DFT results

| compound | symmetry | case | functional | remark | result |
|---|---|---|---|---|---|
| AlB3N2P2 | Cm | - | HSE06+D3 | - | volume 12.5 Å³ per atom |
| Sn4As3S | Cmmm, No. 65 | - | HISS | - | density of states within about 0.4 eV of the Fermi level 0.343 states/eV per atom |
| RbScS2 (11-20) | R-3m, No. 166 | d_slab = 11.4 Å | WC | - | electron affinity 2.23 eV |
| Mg3Y3AuAgCu | P3, No. 143 | neutral Ag_i, 27-atom simulation cell | HSE06 | - | density of states within about 0.4 eV of the Fermi level 0.583 states/eV per atom |
| PtAu2Zn | P4mm, No. 99 | Al_Zn, 25% Al-doped | PBEsol | - | density of states within about 0.4 eV of the Fermi level 0.296 states/eV per atom |
| ScZr4N4 | I4/m, No. 87 | - | r2SCAN | - | lattice constant a 7.266 Å; lattice constant c 4.569 Å; density 6.413 g/cm³; mean distance to the nearest neighbour 2.199 Å; shortest distance between two atoms 2.188 Å |
| MnAsS4 | - | neutral Mn vacancy in a sheet, 36-atom cell | PBEsol+DMFT | - | largest lasting moment of a d shell in the paramagnet 2.675 μB; largest instantaneous moment of a d shell 3.008 μB |
| In7P2As2Sb3 | I-4m2 | neutral As interstitial, 28-atom cell, from the pure elements | r2SCAN+SOC | doubtful: it includes the strain energy of another functional's geometry | formation energy 2.35 eV |
| SrIrZn2 | P63/mmc | Al substituting for Zn, 1 in 16 | r2SCAN+SOC | - | density of states within about 0.4 eV of the Fermi level 0.518 states/eV per atom |
| PtPd3 (11-20) | P-6m2, No. 187 | d_slab = 6.8 Å | HSEsol | - | computed band gap 0.00 eV |
| ordered W0.25Mo0.75S1.5Te0.5 | P-6m2, No. 187 | neutral Mo_i, 36-atom simulation cell | r2SCAN+rVV10 | doubtful: the cells may differ in a second way, such as a distortion that only some of them made, so their differences needn't come from the stated change | largest shift of a host atom 1.477 Å |
| La2WN4 (0 1 0) | Fddd, No. 70 | d_slab = 10.6 Å | HSE06 | - | surface energy 1.27 J/m² |